## scandium copper germanide (Sc2CuGe2) (space group #12)
r2SCAN results
lattice constant a: 10.05 Å
lattice constant b: 4.052 Å
lattice constant c: 9.648 Å

## molybdenum thallium oxide (MoTlO4) (space group #65)
r2SCAN results
lattice constant a: 6.868 Å
lattice constant b: 6.923 Å
lattice constant c: 3.249 Å
density: 7.832 g/cm³
mean distance to the nearest neighbour: 1.990 Å
mean distance from Mo to its 6 nearest neighbours: 1.984 Å

## cobalt silicide (Co3Si2) (space group #164), Al atom occupying a Si lattice site (Al_Si), 1 out of 12
r2SCAN results
lattice constant a: 3.744 Å
lattice constant c: 4.667 Å
mean distance from the doped site to its 8 nearest neighbours: 2.356 Å
change in volume per atom: 0.768 %

## cesium rubidium platinum carbide (CsRbPtC2) (space group #156)
HSE06 results
lattice constant a: 5.585 Å
lattice constant c: 5.221 Å
density: 5.151 g/cm³
mean distance to the nearest neighbour: 2.208 Å
shortest distance between two atoms: 1.260 Å